Calculated properties

Ag incorporated on the Pt sublattice (10-fold site) in CaPt4Ga6 (No. 187) (1 out of 12) was studied in DFT-PBEsol (remark: doubtful), where its substitutional energy equals 1.38 eV.

Sn incorporated on the Al sublattice in SrGa2Al (No. 62) (1 out of 8) was studied in rev-vdW-DF2 (remark: doubtful: it includes the strain energy of another functional's geometry), where its substitutional energy equals 0.16 eV.

Ba substituting for Ca in Sr3Ca2Sb3 (P63/mcm) (1 in 8) was studied in r2SCAN+SOC, where its substitutional energy equals -0.01 eV.

Sc substituting for Nb in WC-type NbN (P-6m2) (1 in 18) was studied in DFT-r2SCAN, where its substitutional energy equals -0.04 eV.

Within optB86b-vdW, Mn substituting for Ni (next to 1 Ge, 3 Ni, 6 Ru and 4 Si) in Ru2Ni5Ge2Si2 (P3m1) (1 in 15) (remark: doubtful: it includes the strain energy of another functional's geometry) is found to have a substitutional energy of 0.53 eV.

Within optB88-vdW, Pd substituting for Ge in half-Heusler TiPtGe (F-43m) (1 in 8) is found to have a substitutional energy of 2.19 eV.

Within AM05, Bi substituting for Si in FeSi2 (P4/mmm) (1 in 16) (remark: doubtful: it includes the strain energy of another functional's geometry) is found to have a substitutional energy of 3.88 eV.

As incorporated on the S sublattice (site 1 of 2) in SnPtS2Te2 (No. 156) (1 out of 8) was studied in r2SCAN+rVV10, where its substitutional energy equals 1.01 eV.

Sc substituting for Ca in Ca2Pd6As3 (P31m) (1 in 6) was studied in BEEF-vdW, where its substitutional energy equals 0.56 eV.

Mn substituting for Cu in La2Pd2Cu (C2/m) (1 in 6) was studied in DFT-HSE06 (remark: doubtful: it includes the strain energy of another functional's geometry), where its substitutional energy equals 0.04 eV.

Within DFT-HSE06, P incorporated on the S sublattice (8-fold site) in Rb6HgS4 (No. 186) (1 out of 16) (remark: doubtful: it includes the strain energy of another functional's geometry) is found to have a substitutional energy of 2.79 eV.

Within MACE-MPA-0 (machine-learned potential), Pd incorporated on the Pb sublattice in rock-salt lead selenide (1 out of 16) is found to have a substitutional energy of 1.68 eV.

Within LAK, vanadium incorporated on the Ta sublattice in AlB2-type tantalum diboride (1 out of 8) (remark: doubtful: it includes the strain energy of another functional's geometry) is found to have a substitutional energy of -0.35 eV.

Ga incorporated on the Si sublattice (9-fold site) in Zr5Si3 (No. 69) (1 out of 12) was studied in MS1 (remark: doubtful: it includes the strain energy of another functional's geometry), where its substitutional energy equals 0.61 eV.

Within DFT-r2SCAN, Hf substituting for Ti in TiTa5Al2C4 (P3m1) (1 in 4) is found to have a substitutional energy of 0.22 eV.

Within DFT-r2SCAN, Sc incorporated on the Ta sublattice (3-fold site) in Ta3AlC2 (No. 194) (1 out of 24) (remark: doubtful) is found to have a substitutional energy of -0.24 eV.